First-principles data

1. Cd₂Mg₆S₉Te₃Zn₄ (Pm, no. 6): r2SCAN onset of strong absorption (10 per μm) 3.592 eV, reflectance at 589 nm 17.81 %, refractive index at 589 nm 2.459, extinction coefficient at 589 nm 0.045, refractive index at 193 nm 2.346, extinction coefficient at 193 nm 1.803
2. PS₃Tl (Immm, no. 71): rSCAN onset of strong absorption (10 per μm) 3.423 eV, reflectance at 589 nm 21.63 %, refractive index at 589 nm 2.739, extinction coefficient at 589 nm 0.020, refractive index at 193 nm 1.921, extinction coefficient at 193 nm 1.523
3. ordered GaP₀.₂₅As₀.₂₅Sb₀.₅ (Amm2, no. 38): sX-LDA onset of strong absorption (10 per μm) 1.751 eV, reflectance at 589 nm 38.76 %, refractive index at 589 nm 4.108, extinction coefficient at 589 nm 0.861, refractive index at 193 nm 1.129, extinction coefficient at 193 nm 2.540
4. CrO₄Sr (Pnma, no. 62), at the lattice parameters of BaCrO₄: r2SCAN onset of strong absorption (10 per μm) 2.914 eV, reflectance at 589 nm 16.34 %, refractive index at 589 nm 2.357, extinction coefficient at 589 nm 0.000, refractive index at 193 nm 2.300, extinction coefficient at 193 nm 1.332 [experiment: unstrained CrO4Sr (P21/c): refractive index 2.01]
5. ordered Sc₀.₅Ga₀.₅N (P3̄m1, no. 164): M05 onset of strong absorption (10 per μm) 3.525 eV, reflectance at 589 nm 22.29 %, refractive index at 589 nm 2.789, extinction coefficient at 589 nm 0.000, refractive index at 193 nm 3.283, extinction coefficient at 193 nm 1.351
6. beta-AgGaO₂, biaxially strained by +1% in the (100) plane: B1WC onset of strong absorption (10 per μm) 3.499 eV, reflectance at 589 nm 12.71 %, refractive index at 589 nm 2.069, extinction coefficient at 589 nm 0.250, refractive index at 193 nm 1.993, extinction coefficient at 193 nm 0.571
7. Cl₅Rb₂Tl (I4mm, no. 107), at the lattice parameters of Cs₂TlCl₅: r2SCAN onset of strong absorption (10 per μm) 3.243 eV, reflectance at 589 nm 7.946 %, refractive index at 589 nm 1.785, extinction coefficient at 589 nm 0.000, refractive index at 193 nm 1.708, extinction coefficient at 193 nm 0.066
8. Ba₂Bi₂O₅ (Ima2, no. 46): PBEsol onset of strong absorption (10 per μm) 2.524 eV, reflectance at 589 nm 23.06 %, refractive index at 589 nm 2.805, extinction coefficient at 589 nm 0.322, refractive index at 193 nm 1.921, extinction coefficient at 193 nm 1.187
9. chalcopyrite MgP₂Si: r2SCAN onset of strong absorption (10 per μm) 3.098 eV, reflectance at 589 nm 27.20 %, refractive index at 589 nm 3.180, extinction coefficient at 589 nm 0.002, refractive index at 193 nm 1.830, extinction coefficient at 193 nm 2.481
10. Li₃O₄Ta (I4̄3m, no. 217): MGGAC onset of strong absorption (10 per μm) 5.877 eV, reflectance at 589 nm 10.40 %, refractive index at 589 nm 1.952, extinction coefficient at 589 nm 0.000, refractive index at 193 nm 3.034, extinction coefficient at 193 nm 0.939
11. Hf₂S₅SeZr (P3m1, no. 156): r²SCAN+D3(BJ) onset of strong absorption (10 per μm) 2.045 eV, reflectance at 589 nm 37.15 %, refractive index at 589 nm 4.020, extinction coefficient at 589 nm 0.619, refractive index at 193 nm 2.388, extinction coefficient at 193 nm 1.835
12. ZrSeTe (I212121), -0.5% uniaxial strain along [010]: HSE06 onset of strong absorption (10 per μm) 2.342 eV, reflectance at 589 nm 26.27 %, refractive index at 589 nm 3.097, extinction coefficient at 589 nm 0.129, refractive index at 193 nm 1.421, extinction coefficient at 193 nm 1.301
13. ordered Mg₀.₅Hg₀.₅GeP₂ (I4̄, no. 82), ε_[001] = -1.2%, uniaxial: LAK onset of strong absorption (10 per μm) 2.462 eV, reflectance at 589 nm 33.04 %, refractive index at 589 nm 3.699, extinction coefficient at 589 nm 0.131, refractive index at 193 nm 1.749, extinction coefficient at 193 nm 2.386
14. cubic SrTiO3 (Pm-3m), +1.5% shear strain between [001] and [110]: PBEsol onset of strong absorption (10 per μm) 2.603 eV, reflectance at 589 nm 23.91 %, refractive index at 589 nm 2.913, extinction coefficient at 589 nm 0.025, refractive index at 193 nm 1.933, extinction coefficient at 193 nm 0.750 [experiment: unstrained SrTiO3 (cubic, Pm-3m): refractive index 2.41 (298 K)]
15. Ag₃As₂Na₃ (R3̄m, no. 166): HSE06 onset of strong absorption (10 per μm) 1.417 eV, reflectance at 589 nm 35.28 %, refractive index at 589 nm 3.711, extinction coefficient at 589 nm 0.860, refractive index at 193 nm 1.137, extinction coefficient at 193 nm 1.607
16. Al6NP4As (P3m1), at 6 GPa: PBEsol onset of strong absorption (10 per μm) 3.305 eV, reflectance at 589 nm 28.58 %, refractive index at 589 nm 3.291, extinction coefficient at 589 nm 0.133, refractive index at 193 nm 1.612, extinction coefficient at 193 nm 2.777
17. O (Cmcm, no. 63): r²SCAN+D3(BJ) onset of strong absorption (10 per μm) 1.402 eV, reflectance at 589 nm 43.28 %, refractive index at 589 nm 3.848, extinction coefficient at 589 nm 1.906, refractive index at 193 nm 3.316, extinction coefficient at 193 nm 0.665 [experiment: O2 (solid): refractive index 1.25 (4 K)]
18. ordered Si₀.₅Ge₀.₅O₂ (I4̄, no. 82): mBJ onset of strong absorption (10 per μm) 8.706 eV, reflectance at 589 nm 2.842 %, refractive index at 589 nm 1.405, extinction coefficient at 589 nm 0.000, refractive index at 193 nm 1.494, extinction coefficient at 193 nm 0.000
19. F₆Fr₂Pt (Fm3̄m, no. 225): r2SCAN onset of strong absorption (10 per μm) 5.492 eV, reflectance at 589 nm 5.946 %, refractive index at 589 nm 1.645, extinction coefficient at 589 nm 0.000, refractive index at 193 nm 2.270, extinction coefficient at 193 nm 0.004
20. MgLi2SiS4 (I-42m): HSEsol onset of strong absorption (10 per μm) 5.235 eV, reflectance at 589 nm 12.40 %, refractive index at 589 nm 2.087, extinction coefficient at 589 nm 0.000, refractive index at 193 nm 3.114, extinction coefficient at 193 nm 0.956
21. epsilon-MoO₃: B1WC onset of strong absorption (10 per μm) 4.290 eV, reflectance at 589 nm 17.44 %, refractive index at 589 nm 2.434, extinction coefficient at 589 nm 0.000, refractive index at 193 nm 1.867, extinction coefficient at 193 nm 1.717 [experiment: MoO3 (Pnma): refractive index 2.3]
22. cubic F₆K₃Sc: HSE06 onset of strong absorption (10 per μm) 9.797 eV, reflectance at 589 nm 2.476 %, refractive index at 589 nm 1.373, extinction coefficient at 589 nm 0.000, refractive index at 193 nm 1.445, extinction coefficient at 193 nm 0.000
23. Ga₆O₁₂SSr₄ (I4̄3m, no. 217): DD-r²SCANH onset of strong absorption (10 per μm) 6.550 eV, reflectance at 589 nm 5.702 %, refractive index at 589 nm 1.627, extinction coefficient at 589 nm 0.000, refractive index at 193 nm 1.958, extinction coefficient at 193 nm 0.124
24. MgPb₃Se₂Te₂ (Cmmm, no. 65): CAM-B3LYP onset of strong absorption (10 per μm) 3.920 eV, reflectance at 589 nm 28.02 %, refractive index at 589 nm 3.249, extinction coefficient at 589 nm 0.000, refractive index at 193 nm 1.514, extinction coefficient at 193 nm 3.525
25. AgBC₄N₄ (P4̄3m, no. 215): r²SCAN+D4 onset of strong absorption (10 per μm) 4.554 eV, reflectance at 589 nm 6.731 %, refractive index at 589 nm 1.701, extinction coefficient at 589 nm 0.000, refractive index at 193 nm 1.564, extinction coefficient at 193 nm 0.006
26. NaNCO (Pm): r²SCAN50 onset of strong absorption (10 per μm) 9.540 eV, reflectance at 589 nm 4.276 %, refractive index at 589 nm 1.521, extinction coefficient at 589 nm 0.000, refractive index at 193 nm 1.658, extinction coefficient at 193 nm 0.000
27. Li9NSe3 (Pm-3m), on the lattice of Li9NS3: HSE06 onset of strong absorption (10 per μm) 5.150 eV, reflectance at 589 nm 13.95 %, refractive index at 589 nm 2.192, extinction coefficient at 589 nm 0.000, refractive index at 193 nm 3.209, extinction coefficient at 193 nm 1.500
28. As4Se2S3 (C2/c), -3.6% uniaxial strain along [100]: r²SCAN+D3(BJ) onset of strong absorption (10 per μm) 1.860 eV, reflectance at 589 nm 36.27 %, refractive index at 589 nm 3.797, refractive index at 193 nm 1.952, extinction coefficient at 193 nm 1.806
29. LiHSe (Cc): HSE06 onset of strong absorption (10 per μm) 5.140 eV, reflectance at 589 nm 10.84 %, refractive index at 589 nm 1.982, extinction coefficient at 589 nm 0.000, refractive index at 193 nm 2.957, extinction coefficient at 193 nm 0.637
30. ordered InTa₀.₅Nb₀.₅O₄ (P2, no. 3): r2SCAN onset of strong absorption (10 per μm) 4.377 eV, reflectance at 589 nm 14.79 %, refractive index at 589 nm 2.250, extinction coefficient at 589 nm 0.000, refractive index at 193 nm 2.117
31. MgTe (Fm3̄m, no. 225), ε_[001] = -0.5%, uniaxial: HSE06 onset of strong absorption (10 per μm) 3.180 eV, reflectance at 589 nm 25.07 %, refractive index at 589 nm 3.006, extinction coefficient at 589 nm 0.000, refractive index at 193 nm 2.011, extinction coefficient at 193 nm 2.719
32. Se₂Si (Ibam, no. 72), under 6 GPa pressure: rev-vdW-DF2 onset of strong absorption (10 per μm) 2.557 eV, reflectance at 589 nm 31.15 %, refractive index at 589 nm 3.518, extinction coefficient at 589 nm 0.159, refractive index at 193 nm 1.958, extinction coefficient at 193 nm 2.615